Calculated properties

tetragonal La₄Mn₃RuSi₄ (No. 115) / r²SCAN+rVV10 (remark: the magnetic order is undecided) / largest atomic moment 3.59 μB / magnetisation 0.09 T / size of the spin polarisation at Fermi level 0.00 % / lead of parallel spins over the best other order -128 meV per magnetic atom
hexagonal Si₃Ti₃V₂ (10-11) (No. 193) / r²SCAN / work function 3.73 eV
hexagonal AlCOSc (No. 186) / AMSET without the carriers' screening of phonons (r²SCAN's bands fitted to HSE06's, with spin-orbit coupling) / share of polar phonons in the pure crystal's scattering of electrons at 300 K 85 % / ratio of the best axis's peak power factor with electrons at 300 K by AMSET to the worst axis's at that doping 4.4 / peak power factor with electrons at 300 K by AMSET along the best axis 22.8 μW/(cm K²) / conductivity with 10¹⁹ electrons per cm³ at 300 K by AMSET 123 S/cm / mobility with 10¹⁹ electrons per cm³ at 300 K by AMSET 76 cm²/(V s)
orthorhombic AlO₆Y₃ (No. 36) / a learned potential, at 300 K with vibrations, on a structure that the potential relaxed and DFT didn't / volume at 300 K with vibrations by a learned potential 13.04 Å³ per atom